DFT results

crystal	space group	case	method	remark	result
C1 Si1	P6$_{3}$mc	As substituting for Si at the Si core of an intrinsic (vacancy-type) Frank partial, 4H polytype, Burgers vector 1/4[0001], line along ⟨11-20⟩, fault plane (0001), lowest core structure found, one defect per 12.3 Å of line	r²SCAN	not checked against measurements	transition level above the bulk valence band (+1/0, at the core) 1.16 eV; transition level above the bulk valence band (0/-1, at the core) 1.57 eV
Al1 N1	P6$_{3}$mc	C_i at the core of the mixed threading dislocation with b = 1/3⟨11-23⟩, Burgers vector 1/3⟨11-23⟩, line along [0001], glide plane (1-100), lowest core structure found, one defect per 10.0 Å of line	HSE06 on r2SCAN geometries	not checked against measurements	transition level above the bulk valence band (+1/0, in the bulk) 2.80 eV; transition level above the bulk valence band (0/-1, in the bulk) 3.63 eV; transition level above the bulk valence band (-1/-2, in the bulk) 4.20 eV
As1 Ga1	F$\bar{4}$3m	substitutional Fe on the Ga site at the As core of the vacancy Frank partial, Burgers vector 1/3⟨111⟩, line along ⟨110⟩, fault plane (111), lowest core structure found, one defect per 16.0 Å of line	HSE06 on r2SCAN geometries	not checked against measurements; includes the potential of a charged line, which depends on the cell	transition level above the bulk valence band (0/-1, at the core) 0.53 eV
Ge	Fd$\bar{3}$m	substitutional Pd on the Ge site at the 90° Shockley partial dislocation, Burgers vector 1/6⟨112⟩, line along ⟨110⟩, glide plane (111), core structure: glide set, with the double-period reconstruction, one defect per 16.1 Å of line	r²SCAN	not checked against measurements	transition level above the bulk valence band (0/-1, at the core) 0.14 eV; transition level above the bulk valence band (-1/-2, at the core) 0.16 eV; transition level above the bulk valence band (+1/0, in the bulk) 0.03 eV; transition level above the bulk valence band (0/-1, in the bulk) 0.31 eV